DFT results

Si(111):H (1 H per top Si), etch step (*Si)3SiBr + HF(g) → (*Si)2SiBrF + *SiH (HF breaking the Si-Si back bond), 1.15 nm² slab model; transition-state theory on RPBE//r2SCAN+rVV10 (remark: r2SCAN+rVV10 missed its lab check on barriers; other bonds change too); log10 of the reaction rate per free site in s⁻¹ from the gas phase at 1 Torr and 25 °C: -32.5; log10 of the reaction rate per free site in s⁻¹ from the gas phase at 1 Torr and 250 °C: -17.4; log10 of the reaction rate per free site in s⁻¹ from the gas phase at 1 Torr and 600 °C: -9.2
α-quartz SiO2(0001) with 9.7 geminal silanols per nm², etch step (*O)SiF3 + H2O(g) → *OH + SiF3(OH)(g) (H2O breaking the last Si-O back bond; once the site has reacted with 1 HF), 1.44 nm² cell; transition-state theory on r2SCAN+rVV10 (remark: this method missed its lab check on barriers); log10 of the reaction rate per free site (s⁻¹) from the gas at 1 Torr and 25 °C: -11.5; log10 of the reaction rate per free site (s⁻¹) from the gas at 1 Torr and 250 °C: -6.2; log10 of the reaction rate per free site (s⁻¹) from the gas at 1 Torr and 600 °C: -3.2; log10 of the first-order rate constant in s⁻¹ for reaction of the adsorbed reactant at 25 °C: -7.2; log10 of the first-order rate constant in s⁻¹ for reaction of the adsorbed reactant at 250 °C: 1.5; log10 of the first-order rate constant in s⁻¹ for reaction of the adsorbed reactant at 600 °C: 6.1
Si(001)-(2×1):H surface, apart from the reacting sites, reaction Si2H6(g) → SiH3* + SiH3* (dissociative adsorption) at the two atoms of one dimer (bare Ge and bare Ge), lateral cell area of 2.36 nm²; transition-state theory on HSE06-D3(BJ)//r2SCAN+rVV10 (remark: r2SCAN+rVV10 missed its lab check on barriers); log10 of the reaction rate per free site in s⁻¹ from the gas at 1 Torr and 400 °C: -0.2; log10 of the reaction rate per free site in s⁻¹ from the gas at 1 Torr and 600 °C: 0.3; log10 of the reaction rate per free site in s⁻¹ from the gas at 1 Torr and 800 °C: 0.7; log10 of the reaction rate per free site in s⁻¹ from the gas at 1 Torr and 1000 °C: 1.0; log₁₀ of the first-order rate constant for reaction from the adsorbed state, in s⁻¹, at 400 °C: 6.3; log₁₀ of the first-order rate constant for reaction from the adsorbed state, in s⁻¹, at 600 °C: 7.6
Ge(001)-(2×1):H surface, apart from the reacting sites, reaction Si4H10(g) → Si2H5* + Si2H5* (dissociative adsorption) at the two atoms of one dimer (bare Ge and bare Ge), lateral cell area of 2.56 nm²; transition-state theory on rev-vdW-DF2//r2SCAN+rVV10 (remark: r2SCAN+rVV10 missed its lab check on barriers); log10 of the reaction rate per free site in s⁻¹ from the gas at 1 Torr and 300 °C: 1.0; log10 of the reaction rate per free site in s⁻¹ from the gas at 1 Torr and 400 °C: 0.8; log10 of the reaction rate per free site in s⁻¹ from the gas at 1 Torr and 500 °C: 0.7; log₁₀ of the first-order rate constant for reaction from the adsorbed state, in s⁻¹, at 300 °C: 8.5; log₁₀ of the first-order rate constant for reaction from the adsorbed state, in s⁻¹, at 400 °C: 9.0; log₁₀ of the first-order rate constant for reaction from the adsorbed state, in s⁻¹, at 500 °C: 9.4